Na3YCl6 in Fddd, element: Na, temperature: 600, vacancies: 2 by PET-MAD corrected by r2SCAN+rVV10, by classical dynamics (remark: the mean slope of a curved Arrhenius plot) => activation energy of Na's diffusion with 2% of its sites empty, in dynamics under a potential corrected by DFT 0.47 eV